First-principles data

## Si-O bond cleavage in Si(OH)2F-OH by HF in aqueous solution, with 3 extra explicit water molecules and 1 M etchant, via an associative route
ωB97M-V/C-PCM//B3LYP-D4 results
remark: this method missed its lab check
free energy of the pre-reaction complex with respect to the isolated reactants at 25 °C: 18.9 kJ/mol
relative Gibbs free energy of TS1 (Si-F bond forming and 2 H transfers, 25 °C, separated reactants set to zero): 47.1 kJ/mol
ΔG(INT1, adduct) at 25 °C relative to separated reactants: 32.8 kJ/mol
ΔG of the second intermediate vs. separated reactants (adduct, 25 °C): 13.8 kJ/mol
ΔG(separated reactants → Si-O cleavage TS3) at 25 °C: 19.2 kJ/mol
ΔG(separated reactants → product complex) at 25 °C: -2.1 kJ/mol

## clean (0001) surface of ruthenium, reaction RuO4 → RuO3* + O* at a full inhibitor layer of hexafluoroacetylacetone (enol) (bound by Hhfac → C5HO2F6* + ½ H2; 2.5 per nm²), 1.57 nm² supercell, gas pressure 10 Pa
transition-state theory on r2SCAN+rVV10 results
remark: not checked against measurements; from a constrained structure, not a true saddle; other bonds change too; the rate leaves out the wait in a deeper state, so may be far too fast; the top may be a constrained point on the way into the layer; with estimated vibrations
log10(k_rev/s⁻¹) at 250 °C: -31.1

## B3-type GaN with cation-site occupancies of 25% Sr and 25% Sn, relaxed lattice parameters and positions (zero stress), one Ga24Sr12Sn12N48 SQS, no configurational averaging
r2SCAN+rVV10 results
average Bader charge of Ga: 1.59 e
average Bader charge of Sn: 1.93 e
average Bader charge of Sr: 1.45 e
average Bader charge of N: -1.64 e

## a-Al2O3 with OH coverage of 7.2 nm⁻², Hf atom (in C12H33HfN4; bonded to 4 N, and to O of the surface) of reacted Hf(NEtMe)4 (turned into C12H33HfN4 (with H from the slab, on O)), surface concentration Γ = 0.45 nm⁻²
PBEsol ΔSCF on r2SCAN+rVV10 geometries results
remark: not checked against measurements; one small patch, and a learned potential made the glass; the surface is metastable, as it has a lower form; other products may be lower; less sure for a transition metal in a compound
Hf 4f7/2 core-level shift (CLS) referenced to Hf coordinated by 4 N in the free Hf(NEtMe)4 molecule: 0.54 eV

## H2O* → OH* + H* on O-precovered, Al-terminated RuAl(100) (20.5 O/nm²), in-plane cell area 1.07 nm²
harmonic transition-state theory on rev-vdW-DF2 results
remark: this method missed its lab check on clean surfaces' barriers; the surface itself rearranges; the layer has a lower arrangement that the search missed; the barrier may be too high, as the path starts above the reactants' lowest state; the layer rearranges into a higher form than its reference, and a lower one may exist; may include a further rebuilding of the surface
lg(k_fwd/s⁻¹) at 200 °C: -8.4
lg(k_fwd/s⁻¹) at 300 °C: -4.6
lg(k_fwd/s⁻¹) at 400 °C: -1.9

## gaseous ZnH(vinyl), name: hydrido(vinyl)zinc
binary-encounter-Bethe (BEB) theory on Hartree-Fock orbitals with an ωB97M-V threshold results
remark: not checked against measurements
k_iz (Maxwellian, T_e = 2 eV): 2.5e-16 m³/s
k_iz (Maxwellian, T_e = 3 eV): 1.9e-15 m³/s
k_iz (Maxwellian, T_e = 5 eV): 1.2e-14 m³/s
k_iz (Maxwellian, T_e = 10 eV): 5.8e-14 m³/s

## dissociation step *Al(CH3)2I → *Al(CH3)I + *CH3 on the (110) facet of Mo
r2SCAN+rVV10//rev-vdW-DF2 results
remark: the same calculation in rev-vdW-DF2 missed its lab check; no saddle was found on the path; a reactant or product has no intact minimum; further bonds break past the saddle
barrier along the proposed path, relative to the gas-phase reactant: -0.97 eV

## Al2O3 (amorphous) on (11-20) ZnO, model's 48 O atoms bonded to four Zn in the ZnO in a stack
PBEsol on HSE06 geometries results
remark: atoms' shifts narrowly missed their lab check; one small model of the interface
mean initial-state ΔBE(O 1s) relative to the ZnO interior average: -0.01 eV
min. initial-state O 1s CLS (vs. ZnO interior average): -0.24 eV
maximum initial-state O 1s binding energy shift relative to the average line inside the ZnO: 0.08 eV

## zinc-blende GeSi, Mg substituting for Ge, ordered structure, neutral charge state, 2 unpaired electrons, defect concentration 1×10²⁰ cm⁻³
PBEsol (partly with r2SCAN force constants) + T-matrix and Boltzmann transport results
remark: the same calculation in r2SCAN missed its lab check; leaves out scattering by the defect's spin or reorientation; the change in the bonds probably reaches beyond the atoms calculated; rough, as its electronic state depends on the k-points; the real, disordered material conducts heat much less well
phonon thermal conductivity at 300 K with the defect's mass mismatch but unchanged force constants: 80.3 W/(m K)
LTC at 300 K with the defect modelled solely by changes in interatomic force constants: 37.4 W/(m K)

## LaLuO3 perovskite, (001)-oriented film under 0% biaxial strain, Pnma phase, pseudocubic axes with a ≤ b, single domain, constant strain, T = 0 K
r2SCAN+rVV10 with PBEsol's Born charges and ε∞ results
remark: not checked against measurements
smallest principal static dielectric constant ε_s,min: 25.9
second-largest eigenvalue of the total (electronic + ionic) dielectric tensor: 28.9
static relative permittivity ε_r (maximum principal value): 32.4

## Si(100)-(2×1):H with one H per dimer atom, reaction Ru(tmm)(CO)3 → Ru(tmm)(CO)2* + CO (Ru(tmm)(CO)3 = tricarbonyl(trimethylenemethane)ruthenium), A = 1.18 nm² per cell
HSE06-D3(BJ)//r2SCAN+rVV10 results
remark: r2SCAN+rVV10 missed its lab check on barriers
ΔE‡ (from the adsorbed state): 1.68 eV
E_TS − E(separated reactants): 1.19 eV

## gas-phase reaction Al(C2H5)2Cp → AlH(C2H5)Cp + C2H4
transition-state theory on PBE0-D3(BJ) with Lindemann falloff results
remark: the same calculation in ωB97M-V missed its lab check on main-group rates
lg(k/s⁻¹) at 300 °C in 100 Pa of N2: -1.5

## HfO2 with the monoclinic P21/c structure, Gd acceptors on 6.25% of the cation sublattice, O-site vacancies (1.56%) providing charge compensation, -3% biaxial strain relative to the polar phase's (001) plane, lowest-energy orientation for this phase, one Hf30Gd2O63 SQS cell
r2SCAN+rVV10 results
average Bader charge of Gd: 2.18 e
average Bader charge of Hf: 2.70 e
average Bader charge of O: -1.36 e

## dissociative electron ionisation of an isolated WFCl3 molecule into WCl3⁺, atomic fluorine and 2 outgoing electrons
r2SCAN-D4//ωB97X-D3(BJ) results
remark: not checked against measurements; a ground state's spin is unsure
thermochemical onset at 0 K: 13.32 eV

## cubic iridium [#225], substitutional Al-Al pair on Ir sites, 108-atom host supercell
r²SCAN results
Al–Al distance in the lowest-energy configuration found: 4.72 Å

## a-InGaZnO4 (cooling rate 3 K/ps), O atom (bonded to 1 In, 1 Ga and 1 Zn; 3.23 Å from the defect) at interstitial H (charge -1; as H on metal; nearest metals In at 1.8 Å, Zn at 1.9 Å, Zn at 2.1 Å, Zn at 2.3 Å and In at 3.2 Å)
LAK on r2SCAN geometries results
remark: such values missed their lab check; a learned potential made the glass; usually not the lowest form at this charge; includes a lasting rearrangement of the glass
¹⁷O NMR quadrupolar coupling parameter C_Q: 3.02 MHz

## AlBr2I_ad → AlBrI_ad + Br_ad on Al-terminated γ-TiAl (110)
RPBE//rev-vdW-DF2 results
activation energy from the adsorbed reactant: 0.08 eV
E_TS − E(gas-phase reactant): -1.20 eV

## gas-phase dissociative electron attachment e⁻ + Si(O)Me2 → SiMe2 + O⁻
CCSD(T)//ωB97X-D3(BJ) results
remark: not checked against measurements
thermochemical onset at 0 K: 5.15 eV

## CHCH2CHC adsorbate on Rh(211)
rev-vdW-DF2 results
sum of net atomic Bader charges over the adsorbate: -0.45 e
Δφ on adsorption at 1.07 nm² per adsorbate: -0.42 eV
ω_max of the adsorbate (harmonic): 2981 cm⁻¹

## a-InZnO (In:Zn = 2:1), In atom (neighbours O at 2.07, 2.10 and 2.14 Å; nearest metal Zn at 2.90 Å; 1.77 Å from the defect) with the most spin in its sphere at an O vacancy (charge +1; the missing O was bonded to 2 In and 2 Zn; nearest metals In at 1.8 Å, Zn at 2.3 Å, Zn at 2.6 Å, In at 2.6 Å and Zn at 3.3 Å)
r²SCAN results
remark: not checked against measurements; a learned potential made the glass; it may ionize in a larger cell; this method's Ga and In couplings were 30 to 70% too small in two measured radicals; the isotropic part lacks core polarization; this form is never the stable one in HSE06
isotropic part of the ¹¹⁵In hyperfine tensor: 4116 MHz
principal hyperfine parameter A_ii of ¹¹⁵In (smallest in magnitude): 4033 MHz
¹¹⁵In HFCC (intermediate-magnitude principal component): 4037 MHz
largest-magnitude principal value of the ¹¹⁵In hyperfine tensor: 4277 MHz

## Rh adatom on free-standing 1H-MoS2 monolayer with a MoS_6 vacancy, one Mo removed with all six nearest S, adsorbed state, relaxed
r2SCAN+rVV10 results
remark: this method missed its lab check
distance of the atom from the monolayer mid-plane: 0.00 Å

## zinc-blende GaP [F-43m], vacancy of Ga, charge -1, spin 1, about C3v symmetry, nucleus: Ga with 4 P at 2.36 to 2.37 Å, 4.58 Å from the atom with the most spin, mean of 6 alike
HSE06 results
remark: the isotropic part lacks core polarization
principal value of A(⁶⁹Ga) closest to zero: -4.09 MHz
intermediate-magnitude principal value of the ⁶⁹Ga hyperfine tensor: -4.26 MHz
⁶⁹Ga principal hyperfine coupling constant (largest in magnitude): -4.53 MHz

## amorphous In-Ga-Zn-O (In:Ga:Zn = 1:2:1), Ga atom (neighbours O at 1.86, 1.91, 1.91, 2.03 and 2.20 Å; nearest metal Zn at 2.87 Å; 2.96 Å from the defect) at interstitial H (charge 0; as H on metal; nearest metals Zn at 1.9 Å, Ga at 2.7 Å, Ga at 3.0 Å, Ga at 3.2 Å and Zn at 3.4 Å)
HSE06 on r2SCAN geometries results
remark: a learned potential made the glass; the structure isn't a minimum in HSE06; this form is never the stable one in HSE06
spin-up minus spin-down s-electron count in the atomic PAW sphere: -0.001 electrons
l = 1 projected spin population in the atom's PAW augmentation sphere: -0.002 electrons
local d spin magnetization in the PAW sphere: 0.000 electrons

## gaseous Si(CH2SiMe3)F3, name: trifluoro(trimethylsilylmethyl)silane
PBE0-D3(BJ)//ωB97X-D3(BJ) results
remark: not checked against measurements
vertical ionization energy: 10.47 eV
adiabatic ionization energy (AIE): 9.49 eV

## the aqueous cleavage of the Ge-O bond of Ge(OH)3-OGe(OH)3 (a cluster model of GeO2) by acetic acid, 3 further explicit waters, etchant at 1 mol/L, associative path
PBE0-D3(BJ)/SMD//B3LYP-D4 results
remark: this method missed its lab check
largest free energy barrier at 25 °C measured from the reactants or any preceding minimum: 42.9 kJ/mol
log10 of the Eyring rate constant per bond (s⁻¹) at 25 °C and 1 M etchant: 5.3

## Se + Kr system (two neutral atoms in free space), lowest-lying electronic state obtained
scalar-relativistic r2SCAN results
HOMO level at 2.2 Å separation: -5.42 eV
HOMO level at 2.4 Å separation: -5.56 eV
HOMO level at 2.6 Å separation: -5.60 eV
HOMO level at 2.8 Å separation: -5.70 eV
HOMO level at 3 Å separation: -5.79 eV
HOMO level at 3.25 Å separation: -5.86 eV

## gas-phase reaction BBr3 + N2H4 → BBr2NHNH2 + HBr
CCSD(T)//ωB97X-D3(BJ) results
remark: the same calculation in ωB97M-V missed its lab check on activation energies; its basis overbinds saddles with such heavy atoms, so the barrier is probably too low
singlet TS enthalpy relative to isolated reactants (T = 298 K): -16.1 kJ/mol

## amorphous In-Ga-Zn oxide (In:Ga:Zn = 4:2:3), O atom (of a hydroxyl; neighbours In at 2.22 Å (which has 6 O), In at 2.29 Å (6 O), In at 2.36 Å (7 O); H at 0.971 Å; 0.97 Å from the defect) at interstitial H (charge +1; as a hydroxyl; nearest metals In at 2.7 Å, Ga at 2.7 Å, In at 2.8 Å, In at 2.8 Å and Ga at 3.2 Å), 1 eV broadening, energy scale calibrated to ZnO's measured peak
LAK with a full core hole on r2SCAN geometries results
remark: such values missed their lab check; a learned potential made the glass
O K-edge absorption onset at a cross section of 0.25 Mb: 533.51 eV
centroid energy of the O K-edge absorption spectrum between 528 and 548 eV: 538.92 eV
O K-edge XANES peak energy (peak 1 of 2): 535.1 eV
energy position of oxygen K-edge XANES peak 2 of 2: 539.4 eV

## a-HfO2 with OH coverage of 6.7 nm⁻², C atom (bonded to 2 H, C and S) of intact adsorbed BuSH, surface concentration Γ = 0.84 nm⁻²
PBEsol ΔSCF on r2SCAN+rVV10 geometries results
remark: not checked against measurements; one small patch, and a learned potential made the glass
core-level C 1s binding-energy shift (relative to C bonded to 2 H, C and S in gaseous BuSH): -1.19 eV

## one Hf atom filling a single Si vacancy in the top atomic layer of the Si-terminated (10-12) facet of NbSi2
rev-vdW-DF2 results
Δz of Hf from the topmost clean-surface atoms (positive outward): 0.38 Å
distance of Hf from the ideal lattice position: 0.59 Å
shortest d(Hf–Si): 2.63 Å
shortest d(Hf–Nb): 2.74 Å
net charge on hafnium (Bader partitioning): 0.72 e
greatest distance moved by a host atom: 0.15 Å

## α-cristobalite SiO2(101) with 4.9 single silanols per nm², band of the torsion of OH bonded to Si (one mode per cell) at the reacting site before the step O-Hf(C5H5)(NMe2)2* → O-HfH(C5H5)(NMe2)* + MeN=CH2 (earlier: HfCp(NMe2)3 binds at O-H and loses NMe2 as HNMe2), 1.6 nm² cell
r2SCAN+rVV10 results
share of the assigned vibration in the band: 71 %

## 4H-silicon carbide, Cu substituting for Si, 4H polytype, charge -1, spin 1, on the hexagonal site of Si, about C3v symmetry, nucleus: Cu with 4 C at 2.00 to 2.03 Å, part of the defect and with the most spin
HSE06 results
remark: not checked against measurements; not fully relaxed
copper-63 quadrupolar coupling constant: 76.2 MHz
EFG asymmetry parameter η: 0.00